{"formula": "RuIr3Co", "case": "(001)-oriented film, thickness ≈ 10 Å, indices referred to the ordered cell, Rh substituted for the outermost Ir", "xc": "DFT-PBEsol", "mean distance to the nearest neighbour [Å]": 2.565, "height between the outermost atoms [Å]": 8.109, "distance from a replaced site to the nearest atom of the rest of the film [Å]": 2.598}
{"formula": "VSnSe4", "sg": "C2/m", "case": "freestanding sheet, 2-layer-thick film", "xc": "r²SCAN+D3(BJ)", "mean distance to the nearest neighbour [Å]": 2.559, "height between the outermost atoms [Å]": 9.434, "mean spacing of the layers [Å]": 6.117}